DFT results

HSE06+rVV10 on r2SCAN+rVV10 geometries predicts that Hf adatom on freestanding h-BN monolayer with one missing hexagonal ring (six atoms) (remark: the same calculation in r2SCAN+rVV10 missed its lab check) has a binding energy (at its deepest site, against the free atom, positive if bound) of 8.34 eV and an energy relative to an adatom on the pristine sheet (at its deepest site) of -7.56 eV.
HSE06+rVV10 on r2SCAN+rVV10 geometries gives single In atom on freestanding pristine monolayer InSe (remark: the same calculation in r2SCAN+rVV10 missed its lab check; may not be converged) a binding energy (at its deepest site, against the free atom, positive if bound) of 1.13 eV and an energy relative to the free atom (at the transition state for passing through) of 0.60 eV.
HSE06+rVV10 on r2SCAN+rVV10 geometries gives Ag on free-standing pristine 1L h-BN under +4% biaxial strain (tensile) (remark: the same calculation in r2SCAN+rVV10 missed its lab check) a binding energy (at its deepest site, against the free atom, positive if bound) of 0.19 eV and an energy relative to the free atom (at the transition state for passing through) of 7.62 eV.
r2SCAN+rVV10 gives lone copper atom on a free-standing one-layer 1H-MoS2 membrane with a top-side S vacancy dimer (remark: this method missed its lab check) a binding energy (at its deepest site, against the free atom, positive if bound) of 3.32 eV, an energy relative to the free atom (at the transition state for passing through) of 0.40 eV, an energy relative to bulk Cu (at its deepest site) of 0.82 eV, an energy relative to bulk Cu (at the transition state for passing through) of 4.54 eV, an energy relative to an adatom on the pristine sheet (at its deepest site) of -1.54 eV and an energy relative to an adatom on the pristine sheet (at the transition state for passing through) of 2.18 eV.
rev-vdW-DF2 on r2SCAN+rVV10 geometries predicts that one V atom on free-standing monolayer 1T-PtSe2 with one Se vacancy in the upper face (remark: the same calculation in r2SCAN+rVV10 missed its lab check; a lower state that displaces an atom of the sheet isn't counted) has a binding energy (at its deepest site, against the free atom, positive if bound) of 5.13 eV and an energy relative to an adatom on the pristine sheet (at its deepest site) of -2.05 eV.
RPBE on rev-vdW-DF2 geometries predicts that one Cr atom on defect-free freestanding single-layer 1H-NbS2 (remark: the same calculation in r2SCAN+rVV10 missed its lab check) has a binding energy (at its deepest site, against the free atom, positive if bound) of 3.27 eV and an energy relative to the free atom (at the transition state for passing through) of -0.41 eV.
r2SCAN+rVV10 gives Li single atom on defective free-standing 1H-MoS2 monolayer with a seven-atom vacancy (1 Mo + its 6 S neighbours) (remark: this method missed its lab check; the empty opening is metastable) a binding energy (at its deepest site, against the free atom, positive if bound) of 3.42 eV, an energy relative to the free atom (at the transition state for passing through) of -3.36 eV, an energy relative to bulk Li (at its deepest site) of -1.80 eV, an energy relative to bulk Li (at the transition state for passing through) of -1.74 eV, an energy relative to an adatom on the pristine sheet (at its deepest site) of -1.51 eV and an energy relative to an adatom on the pristine sheet (at the transition state for passing through) of -1.46 eV.
HSE06+rVV10 on r2SCAN+rVV10 geometries gives single Sb atom on freestanding pristine monolayer 1T-HfSe2 (remark: the same calculation in r2SCAN+rVV10 missed its lab check; may not be converged) a binding energy (at its deepest site, against the free atom, positive if bound) of 0.53 eV and an energy relative to the free atom (at the transition state for passing through) of 2.20 eV.
r2SCAN gives the substitutional-interstitial Al-H pair (Al on the Cu site) in Cu in Fm-3m (108-site supercell, pair separation 3.14 Å, 3 common host neighbors, H coordinated by 6 Cu) (remark: not checked against measurements) a binding energy (positive if they attract) of -0.012 eV.
HSE06+rVV10 on r2SCAN+rVV10 geometries gives one Mg atom on free-standing pristine monolayer 1H-MoSe2 (remark: the same calculation in r2SCAN+rVV10 missed its lab check) a binding energy (at its deepest site, against the free atom, positive if bound) of 0.39 eV.
RPBE on rescaled r2SCAN geometries predicts that the N_i-O_i defect pair in Al2Cu in I4/mcm (θ-phase supercell with 96 lattice sites) (remark: not checked against measurements) has a binding energy (of the most stable configuration found, positive if they attract) of 0.196 eV.
r2SCAN+rVV10 predicts that W/1H-MoS2 free-standing monolayer with one S2 double vacancy, both S atoms of a column removed (one W atom) (remark: this method missed its lab check) has a binding energy (at its deepest site, against the free atom, positive if bound) of 5.13 eV, an energy relative to the free atom (at the transition state for passing through) of -2.28 eV, an energy relative to bulk W (at its deepest site) of 3.23 eV, an energy relative to bulk W (at the transition state for passing through) of 6.08 eV, an energy relative to an adatom on the pristine sheet (at its deepest site) of -3.20 eV and an energy relative to an adatom on the pristine sheet (at the transition state for passing through) of -0.35 eV.
r2SCAN+rVV10 predicts that single Co atom on free-standing graphene with a six-atom vacancy (one ring removed) whose 6 edge atoms are each terminated by one H (remark: this method missed its lab check) has a binding energy (at its deepest site, against the free atom, positive if bound) of 1.29 eV, an energy relative to the free atom (at the transition state for passing through) of -0.29 eV, an energy relative to bulk Co (at its deepest site) of 3.60 eV, an energy relative to bulk Co (at the transition state for passing through) of 4.61 eV, an energy relative to an adatom on the pristine sheet (at its deepest site) of -0.47 eV and an energy relative to an adatom on the pristine sheet (at the transition state for passing through) of 0.54 eV.
r2SCAN+rVV10 predicts that one Ag atom on free-standing pristine graphene (remark: this method missed its lab check) has a binding energy (at its deepest site, against the free atom, positive if bound) of 0.28 eV, an energy relative to the free atom (at the transition state for passing through) of 10.97 eV, an energy relative to bulk Ag (at its deepest site) of 2.89 eV and an energy relative to bulk Ag (at the transition state for passing through) of 14.13 eV.
RPBE on r2SCAN+rVV10 geometries predicts that one Hf atom on free-standing graphene with a hexavacancy (one ring removed) (remark: the same calculation in r2SCAN+rVV10 missed its lab check) has a binding energy (at its deepest site, against the free atom, positive if bound) of 10.40 eV and an energy relative to an adatom on the pristine sheet (at its deepest site) of -9.51 eV.
RPBE on r2SCAN+rVV10 geometries gives single Sn atom on freestanding pristine monolayer GaS (remark: the same calculation in r2SCAN+rVV10 missed its lab check) a binding energy (at its deepest site, against the free atom, positive if bound) of 0.36 eV and an energy relative to the free atom (at the transition state for passing through) of 1.30 eV.
r2SCAN+rVV10 predicts that a lone Sc atom on a free-standing graphene membrane with a divacancy, 4 of its perimeter carbon atoms being replaced by N (remark: this method missed its lab check) has a binding energy (at its deepest site, against the free atom, positive if bound) of 8.63 eV, an energy relative to the free atom (at the transition state for passing through) of -7.57 eV, an energy relative to bulk Sc (at its deepest site) of -4.43 eV, an energy relative to bulk Sc (at the transition state for passing through) of -3.38 eV, an energy relative to an adatom on the pristine sheet (at its deepest site) of -7.07 eV and an energy relative to an adatom on the pristine sheet (at the transition state for passing through) of -6.02 eV.
rev-vdW-DF2 on r2SCAN+rVV10 geometries predicts that one Ta atom on free-standing pristine hexagonal bilayer SiO2 (remark: the same calculation in r2SCAN+rVV10 missed its lab check) has a binding energy (at its deepest site, against the free atom, positive if bound) of 2.11 eV.
HSE06+rVV10 on r2SCAN+rVV10 geometries gives one Au atom on free-standing pristine hexagonal bilayer SiO2 (remark: the same calculation in r2SCAN+rVV10 missed its lab check) a binding energy (at its deepest site, against the free atom, positive if bound) of 0.37 eV and an energy relative to the free atom (at the transition state for passing through) of 0.46 eV.
rev-vdW-DF2 on r2SCAN+rVV10 geometries predicts that one Co atom on suspended single-layer 1H-WSe2 containing one W vacancy (remark: the same calculation in r2SCAN+rVV10 missed its lab check) has a binding energy (at its deepest site, against the free atom, positive if bound) of 7.43 eV and an energy relative to an adatom on the pristine sheet (at its deepest site) of -5.36 eV.
PBEsol on rescaled r2SCAN geometries predicts that the substitutional-interstitial Ti-H pair (Ti on the Al site) in Al in Fm-3m (supercell with 108 lattice sites) (remark: not checked against measurements; takes r2SCAN's k-mesh correction, which is too large for this functional) has a binding energy (of the most stable configuration found, positive if they attract) of 0.322 eV.
rev-vdW-DF2 on r2SCAN+rVV10 geometries predicts that a single Ru atom on freestanding graphene with a double vacancy (remark: the same calculation in r2SCAN+rVV10 missed its lab check) has a binding energy (at its deepest site, against the free atom, positive if bound) of 7.84 eV, an energy relative to the free atom (at the transition state for passing through) of -6.39 eV, an energy relative to an adatom on the pristine sheet (at its deepest site) of -6.01 eV and an energy relative to an adatom on the pristine sheet (at the transition state for passing through) of -4.57 eV.
RPBE on r2SCAN+rVV10 geometries predicts that one Cu atom on suspended single-layer 1H-WS2 with a vacancy cluster of one W plus three nearest-neighbour S atoms, cut from the top face (remark: the same calculation in r2SCAN+rVV10 missed its lab check) has a binding energy (at its deepest site, against the free atom, positive if bound) of 2.98 eV, an energy relative to the free atom (at the transition state for passing through) of -2.97 eV, an energy relative to an adatom on the pristine sheet (at its deepest site) of -2.44 eV and an energy relative to an adatom on the pristine sheet (at the transition state for passing through) of -2.43 eV.
RPBE on r2SCAN+rVV10 geometries gives K/1H-MoS2 free-standing monolayer with one S2 double vacancy, both S atoms of a column removed (one K atom) (remark: the same calculation in r2SCAN+rVV10 missed its lab check) a binding energy (at its deepest site, against the free atom, positive if bound) of 2.23 eV, an energy relative to the free atom (at the transition state for passing through) of 5.96 eV, an energy relative to an adatom on the pristine sheet (at its deepest site) of -1.01 eV and an energy relative to an adatom on the pristine sheet (at the transition state for passing through) of 7.18 eV.
r2SCAN+rVV10 predicts that Y single atom on freestanding 1H-MoS2 (monolayer) with a 21.8° tilt grain boundary of 5-7 dislocation cores and Mo-Mo bonds (remark: this method missed its lab check) has a binding energy (at its deepest site, against the free atom, positive if bound) of 6.63 eV, an energy relative to the free atom (at the transition state for passing through) of -2.37 eV, an energy relative to bulk Y (at its deepest site) of -2.30 eV, an energy relative to bulk Y (at the transition state for passing through) of 1.96 eV, an energy relative to an adatom on the pristine sheet (at its deepest site) of -3.99 eV and an energy relative to an adatom on the pristine sheet (at the transition state for passing through) of 0.27 eV.
RPBE on rescaled r2SCAN geometries gives the substitutional-interstitial Ti-N pair (Ti on the Ir site) in Ir in Fm-3m (108-site cell, 1.87 Å separation, no common host neighbours, N with 3 Ir neighbours) (remark: not checked against measurements) a binding energy (positive if they attract) of 0.317 eV.
r2SCAN+rVV10 gives single Y atom on freestanding 1T-TiS2 monolayer with two S vacancies at nearest sites on opposite faces (remark: this method missed its lab check; includes a lasting relaxation of the sheet; the empty opening is metastable) a binding energy (at its deepest site, against the free atom, positive if bound) of 5.98 eV, an energy relative to the free atom (at the transition state for passing through) of -4.95 eV, an energy relative to bulk Y (at its deepest site) of -1.65 eV, an energy relative to bulk Y (at the transition state for passing through) of -0.61 eV, an energy relative to an adatom on the pristine sheet (at its deepest site) of 0.57 eV and an energy relative to an adatom on the pristine sheet (at the transition state for passing through) of 1.60 eV.
r2SCAN+rVV10 predicts that one nickel atom on an unsupported 1H-MoSe2 monolayer with two neighbouring columns of selenium removed (remark: this method missed its lab check) has a binding energy (at its deepest site, against the free atom, positive if bound) of 4.49 eV, an energy relative to the free atom (at the transition state for passing through) of -4.03 eV, an energy relative to bulk Ni (at its deepest site) of 0.35 eV, an energy relative to bulk Ni (at the transition state for passing through) of 0.81 eV, an energy relative to an adatom on the pristine sheet (at its deepest site) of -1.65 eV and an energy relative to an adatom on the pristine sheet (at the transition state for passing through) of -1.19 eV.
rev-vdW-DF2 on r2SCAN+rVV10 geometries predicts that one Bi atom on free-standing monolayer h-BN with a single B vacancy whose 3 rim atoms are replaced by O (remark: the same calculation in r2SCAN+rVV10 missed its lab check) has a binding energy (at its deepest site, against the free atom, positive if bound) of 0.20 eV, an energy relative to the free atom (at the transition state for passing through) of 5.34 eV, an energy relative to an adatom on the pristine sheet (at its deepest site) of -0.02 eV and an energy relative to an adatom on the pristine sheet (at the transition state for passing through) of 5.51 eV.
RPBE on r2SCAN+rVV10 geometries predicts that one Ta atom on free-standing monolayer 1H-MoSe2 with one Se vacancy in the upper face (remark: the same calculation in r2SCAN+rVV10 missed its lab check) has a binding energy (at its deepest site, against the free atom, positive if bound) of 5.37 eV and an energy relative to an adatom on the pristine sheet (at its deepest site) of -3.67 eV.
RPBE on rescaled r2SCAN geometries predicts that the substitutional-interstitial Ti-C pair (Ti on the Mo site) in Mo in Im-3m (108-site supercell, pair separation 3.52 Å, 2 common host neighbors, C coordinated by 6 Mo) (remark: not checked against measurements; the interaction reaches far, so further shells and periodic images may matter) has a binding energy (positive if they attract) of 0.070 eV.
r2SCAN+rVV10 gives one Mn atom on free-standing monolayer 1T-SnS2 with two S vacancies, one in each face and as close as they can be (remark: this method missed its lab check; a lower state that displaces an atom of the sheet isn't counted) a binding energy (at its deepest site, against the free atom, positive if bound) of 3.79 eV, an energy relative to bulk Mn (at its deepest site) of -0.34 eV and an energy relative to an adatom on the pristine sheet (at its deepest site) of -0.51 eV.